Calculated properties

## gas-phase insertion reaction of SiHCl with In(CH3)3 giving In(SiHClCH3)(CH3)2
ωB97X-D3(BJ) results
length of the first reactant's indium–carbon bond undergoing reaction: 2.15 Å
Mayer bond order of the first reactant's reacting indium–carbon bond: 1.03
net charge on the In atom in reactant 1 by Hirshfeld partitioning: 0.60 e

## gas-phase reaction CpIn + N2H4 → In(NH2NH) + C5H6
ωB97X-D3(BJ) results
length of the first reactant's indium–carbon bond undergoing reaction: 2.59 Å
Mayer bond order of the first reactant's reacting indium–carbon bond: 1.35
net charge on the In atom in reactant 1 by Hirshfeld partitioning: 0.23 e
reacting H-N bond distance in reactant 2: 1.02 Å
MBO(H–N) for the reacting bond in the second reactant: 0.99